Simulation summary

crystal, symmetry, method, energy of the lowest-lying other structure found minus that of the crystal (machine-learning interatomic potential at its own optimised geometries) [meV per atom]
Li4(SO4)S, P-42m, the learned potential PET-MAD, -23